Within LDA+SOC, In3S4 [Cmmm] is found to have a N(E) within ~0.2 eV of EF of 0.136 states/eV per atom.

Within r²SCAN+D3(BJ), C6H8P2O4S [P21/m] (remark: doubtful) is found to have a CBM effective mass of 3.20 m₀.

RuPdSi [P4/nmm] was studied in RPA@r²SCAN, where its formation enthalpy equals -0.26 eV/atom.

Rb2Ag2ZrSe4 [C222] was studied in DFT (PBEsol), where its lowest photon energy hν with α ≥ 10 μm⁻¹ equals 2.578 eV, its R(589 nm) equals 25.05 %, its real refractive index (589 nm) equals 2.998, its extinction coefficient κ (λ = 589 nm) equals 0.129, its real refractive index (193 nm) equals 1.996 and its extinction coefficient κ (λ = 193 nm) equals 1.507.

MoPt2Co [Cmcm] was studied in PBEsol+DMFT, where its long-time d-shell moment in the paramagnet (maximum over sites) equals 0.544 μ_B, its largest instantaneous d-electron local moment equals 1.792 μ_B and its mass enhancement m*/m equals 1.477.

Within hybrid DFT (HSE06), PbNb6S16 [Amm2] (P = 2 GPa) is found to have a N(E) within ~0.4 eV of EF of 0.150 states/eV per atom.

PdNi2AuIn2 [Cmmm] was studied in WC, where its N(E) within ~0.2 eV of EF equals 0.634 states/eV per atom.

Within hybrid DFT (HSE06), C12H4I4O2S4 [P-1] (P = 8 GPa) is found to have a theoretical energy band gap of 0.00 eV.

Ca2CrO3Br [P4/nmm] was studied in r²SCAN+D3(BJ) (remark: not the ground state), where its ρ equals 4.084 g/cm^3, its mean distance to the closest neighbouring atom equals 2.173 Å, its unit cell dimension a equals 3.831 Å, its length of lattice vector c equals 14.41 Å and its average Cr-site bond length (5 nearest neighbors) equals 1.919 Å.

Measurements on NbCo2 (Fd-3m) find a band gap of 0 eV (MgCu2 type, a metal, no gap). C15 NbCo2 [Fd-3m] was studied in DFT (r2SCAN), where its theoretical energy band gap equals 0.00 eV.

Within DFT (PBEsol), TiCo8 [I4/mmm] ([001] axis strained by -2.4%, remaining dimensions unchanged) is found to have a N(E) within ~0.2 eV of EF of 1.131 states/eV per atom, a spin polarization near the Fermi level of -58.37 %, a maximum atom-resolved spin moment of 1.346 μ_B and a tension-positive uniaxial stress of -7.787 GPa.

thoreaulite (Ta2SnO6) (-1% strain applied along the [010] axis) was studied in hybrid DFT (HSE06), where its maximum distance from Ta to its first-shell neighbors equals 2.144 Å and its average transverse strain equals 0.343 %.